GaZnCu₂Te₄ (I-42m)
functional: r2SCAN+SOC
N(E) within ~0.4 eV of EF: 0.410 states/eV per atom

Ni₄RuCo₅Rh₂ (Cm)
functional: r2SCAN+rVV10
N(E) within ~0.4 eV of EF: 0.901 states/eV per atom
spin polarization around the Fermi energy: -49.13 %
maximum local spin moment: 2.077 μB